First-principles data

According to r2SCAN+rVV10, La2MgSb4 [P-4m2] has a resistivity × MFP, worst axis of 866 ×10⁻¹⁶ Ω m².
According to r²SCAN, Sc2V4Fe3C3 [C2/c] has a largest local spin moment inside an integration sphere of 2.59 Bohr magnetons and a ΔE (lowest non-altermagnetic order minus lowest altermagnetic order) of -287 meV per magnetic atom.
At the r²SCAN level, Rb3HfF7 [Cm] shows a formation energy from the elements of -3.6 eV/atom.
According to r²SCAN, HfNi5 [Cmmm] has a minimum Ni–Ni interatomic distance of 2.43 Å and a nearest-neighbour Hf–Ni distance of 2.58 Å.
At the r2SCAN+rVV10 level, Tl2ZnSnCl6 [P1] shows a nearest-neighbour Zn–Cl distance of 2.23 Å, a nearest-neighbour Sn–Cl distance of 2.50 Å and a nearest-neighbour Tl–Cl distance of 3.06 Å.
According to r²SCAN, Sr2PuHfO6 [C2/m] has an effective mass of electrons of 6.30 m_e.
At the r²SCAN level, LaRh3Pt2 [P6/mmm] shows a compression modulus of 189 GPa.
According to r2SCAN+rVV10, Tl3IBrF [P2_1/m] has an I-site Vzz of -6.59 ×10²¹ V/m², an electric field gradient asymmetry η at the iodine nucleus of 0.72, a magnitude of e²qQ/h at the I site of 110 MHz, a maximum iodine nuclear quadrupole resonance (NQR) frequency of 30.4 MHz, a Br-site Vzz of -2.16 ×10²¹ V/m² and an electric field gradient asymmetry η at the bromine nucleus of 0.89.
At the r²SCAN level, Y4AlGe8 [Pmm2] shows an average Bader volume of Y of 16.0 Å^3, an average Bader volume of Al of 8.5 Å^3 and an average Bader volume of Ge of 25.0 Å^3.
At the r2SCAN+rVV10 level, NaCuNpTe3 [Cmcm] shows an electron effective mass mn* (density of states) of 3.9 m_e, an effective density of states in the conduction band at 300 K of 1.9e+20 per cm³, a ΔE to next CB (same spin) of 0.01 eV, a hole eff. mass of 1.6 m_e, a hole DOS effective mass of 2.1 m_e and an effective valence band density of states (300 K) of 7.6e+19 per cm³.
At the r2SCAN+rVV10 level, In3Sb [Pmmm] shows an unscreened plasma frequency of 7.68 eV, a r.m.s. Fermi speed of 12.5 ×10⁵ m/s, an interconnect figure of merit ρλ of 11.1 ×10⁻¹⁶ Ω m², a min. plasma freq. of 6.59 eV, a maximum plasma energy ħω_p of 8.52 eV and a best-axis ρλ of 9.17 ×10⁻¹⁶ Ω m².
According to r²SCAN, LuFe4Ge2 [Pnnm] has a Lu-site Vzz of -8.97 ×10²¹ V/m², an electric field gradient asymmetry η at the lutetium nucleus of 0.41, a magnitude of e²qQ/h at the Lu site of 757 MHz, a maximum lutetium nuclear quadrupole resonance (NQR) frequency of 159 MHz, a Ge-site Vzz of 2.33 ×10²¹ V/m² and an electric field gradient asymmetry η at the germanium nucleus of 0.57.